Simulation summary

Within DFT-r2SCAN, Bi on W's site in amorphous W39Si23N38 (mean over sites) (remark: not checked against measurements; a learned potential made the glass) is found to have an E$_{f}$ of the substitutional defect relative to bulk Bi and bulk W of 2.80 eV.
A C atom (bonded to 1 B at 1.66 Å and 3 Si at 1.88 to 1.98 Å; bonded to the added B; 1.3 Å into the 4H-SiC from the interface at the Si face (0001) of 4H-SiC) at a Si dangling bond (backed by three C) with B in place of the Si (charge 0; 1.2 Å into the 4H-SiC from the interface at the Si face (0001) of 4H-SiC) in a stack of SiO2 on the polar faces of 4H-SiC was studied in DFT-HSE06 (remark: one small model of the interface), where its IAO partial charge on C in the ground state equals -0.85 e.
An In atom (bonded to 6 O at 2.08 to 2.34 Å) in amorphous In-Ga oxide (In:Ga = 3:1) (defect-free, quenched sample 8) was studied in r2SCAN with semicore states (remark: such values missed their lab check, which had only other elements; a learned potential made the glass), where its C_Q(¹¹⁵In) equals 180 MHz.
Within optB88-vdW//rev-vdW-DF2, AlH3(N(CH3)3) adsorbed on Al/Sc-terminated Al3Sc(111) precovered with 2.5 (MeCp) per nm² (in-plane cell area 2.03 nm²) (remark: the same calculation in rev-vdW-DF2 missed its lab check on clean surfaces; the surface itself rearranges; the layer rearranges into a higher form than its reference, and a lower one may exist; it may split as it lands; an adsorbed state may be short-lived; may include a further rebuilding of the surface; the clean surface's cell may differ in width; it binds differently on the clean surface) is found to have an adsorption energy penalty vs. the clean surface (positive = weaker binding) of 0.51 eV.
the gas-phase abstraction Cu(P(CH3)3)(acac) + H → Cu(P(CH2)(CH3)2)(acac) + H2 (acac: acetylacetonate) was studied in ωB97X-D3(BJ), where its C–H bond distance (reacting bond, first reactant) equals 1.10 Å, its Mayer bond order of the reacting C-H bond in the first reactant equals 0.94, its Cu partial charge in the first reactant (Hirshfeld scheme) equals 0.29 e and its q$_{Hirshfeld}$(C) at the reaction site in the first reactant equals -0.17 e.
A defect pair of substitutional Y on the Al site and substitutional Y on the Al site in alpha-Al$_{2}$O$_{3}$ [No. 167] (q = +1, S = 1/2, approximately C1 symmetry) was studied in PBEsol on HSE06 geometries, where its total spin population on the Al atoms equals -0.01 electrons, its total spin population on the O atoms equals 1.00 electrons and its total spin population on the Y atoms equals 0.01 electrons.
the aqueous cleavage of the Si-Si bond of SiF$_{2}$-Si on an edge of a ten-atom silicon cage capped with H, as on a (100) face (a cluster model of silicon), by water (helped by H$_{3}$PO$_{4}$) (3 additional explicit water molecules, 1 M etchant, associative mechanism) was studied in PBE0-D3(BJ)/SMD//B3LYP-D4 (remark: this method missed its lab check), where its free energy of activation ΔG$_{act}$ (25 °C, max. rise from reactants or any prior minimum) equals 80.5 kJ/mol and its log10 of the per-bond transition state theory rate in s⁻¹ at 25 °C in 1 M etchant equals -1.3.
Within RPBE, diffusion of the pair of substitutional C and a vacancy on Si sites along the Σ11 (113)[1-10] symmetric tilt grain boundary in fluorite NiSi2 (remark: not checked against measurements; the defect's lowest form includes an antisite, and might come apart) is found to have an E$_{segr}$ vs the same defect in bulk NiSi$_{2}$ (<0 = bound) of -1.83 eV.
Within r2SCAN+rVV10, h-BN-like Al$_{0.75}$Sc$_{0.25}$N with 6.25% Zr and 2.08% compensating vacancies on the cation sublattice, constrained to be planar (wz (0001) in-plane lattice, ε$_{∥}$ = -1%, 1 SQS, Al$_{32}$Sc$_{12}$Zr$_{3}$N$_{48}$) is found to have an effective coordination number of nitrogen of 3.4 and a mean bond length of nitrogen atoms of 1.887 Å.
Within G0W0@ωB97X-D3(BJ)//ωB97X-D3(BJ), gaseous SnF4(OMe2) (name: (dimethyl ether)tetrafluorotin) (remark: not checked against measurements) is found to have an electron binding energy of occupied level 14, numbered downward from the highest with degenerate levels taken together of 19.2 eV, an electron binding energy of occupied level 15, numbered downward from the highest with degenerate levels taken together of 23.1 eV, an electron binding energy of occupied level 16, numbered downward from the highest with degenerate levels taken together of 25.1 eV, an electron binding energy of occupied level 17, numbered downward from the highest with degenerate levels taken together of 34.2 eV, an electron binding energy of occupied level 18, numbered downward from the highest with degenerate levels taken together of 35.1 eV and an electron binding energy of occupied level 19, numbered downward from the highest with degenerate levels taken together of 36.1 eV.
free-standing SnO monolayer with an Al adatom was studied in r2SCAN+rVV10 (remark: the same atoms are lower as another defect; such values missed their lab check), where its transition level ε(+2/+1) measured from the VBM equals -0.36 eV, its transition level ε(+2/+1) measured down from the CBM equals 3.78 eV, its (+2/+1) transition level referenced to vacuum equals -6.22 eV, its transition level ε(+1/0) measured from the VBM equals 0.92 eV, its transition level ε(+1/0) measured down from the CBM equals 2.49 eV and its (+1/0) transition level referenced to vacuum equals -4.93 eV.
Within a mean-field microkinetic model on RPBE//rev-vdW-DF2 (worse than guessing on published processes), iridium thermal ALD on Ir(100) with [Ir(η⁵-C5H4Me)(η⁴-1,3-C6H8)] as the metal source and N$_{2}$H$_{4}$ as the counter-reactant (doses: 10 Pa for 2 s then 100 Pa for 10 s, with 5 s purges, chd: 1,3-cyclohexadiene) (remark: this model missed its lab check; the precursor already loosens a ligand as it lands; the model has no sink for the precursor's carbon, so any that stays limits growth; no growth of Ir, with solid C favoured; that may be false, as this functional puts deposition too far uphill) is found to have a net growth per cycle of iridium at a deposition temperature of 300 °C of 0.099 atoms/nm².
Within r2SCAN ΔSCF on r2SCAN+rVV10 geometries, a Cl atom (in Cl3MoO; bonded to Mo, and to Rh of the surface; one of 2 alike) of the adsorbed product of the step MoOCl4 → MoOCl3* + Cl* on clean (111) surface of rhodium (coverage 1.01 × 10¹⁴ cm⁻²) (remark: not checked against measurements; the product may have lower forms) is found to have a Cl 2p3/2 binding energy shift relative to Cl bonded to Mo in gas-phase MoOCl$_{4}$ (work function of the adsorbate-free surface added) of -2.21 eV, a Cl 2p3/2 BE shift, initial-state part (adsorbate-free surface WF added, reference: Cl bonded to Mo in gas-phase MoOCl$_{4}$) of 0.07 eV and an electronic relaxation part of the work-function-corrected chlorine 2p3/2 XPS shift vs. Cl attached to Mo in MoOCl$_{4}$ vapour (Φ of the adsorbate-free surface added) of -2.28 eV.
the aqueous conversion of [MoOF(OH)3(H2O)]⁻ (octahedral, doublet) to [MoOF(OH)3]⁻ (trigonal bipyramidal, doublet) (balanced with H2O(l)) was studied in ωB97M-V/SMD//B3LYP-D4 with 12 explicit outer waters and a learned potential's vibrations (remark: not checked against measurements; unsure by about 10 kJ/mol), where its standard Gibbs free energy change at 25 °C equals 9.0 kJ/mol.
Within r2SCAN+rVV10, the reaction W-O + H2S → W-SH + H-O of one molecule with one W-O bond in amorphous WO3 (at one 1.7 Å bond picked for a low product, with the attacked W bonded to 4 O, and the leaving O to 1 W) (remark: this method missed its lab check on reaction energies; a learned potential made the glass; its cells are open ones, with large voids; the search is unsure in glasses with a metal; the attacked bond doesn't fully break) is found to have a Gibbs free energy of reaction at 25 °C with each gas at 1 bar of -0.41 eV, a Gibbs free energy of reaction at 400 °C with each gas at 1 bar of 0.21 eV and a Gibbs free energy of reaction at 900 °C with each gas at 1 bar of 0.99 eV.
Within rev-vdW-DF2, the bond-breaking step (CH₃)₂NNH₂* → N(CH₃)₂* + NH₂* on Ru(0001) with a pre-adsorbed (Cp) layer of 1.9 nm⁻² (surface cell area 1.59 nm²) (remark: this method missed its lab check on clean surfaces' barriers; the clean surface's cell may differ in width) is found to have a ΔΔE_TS (covered − clean, each vs. gas phase) of 0.56 eV.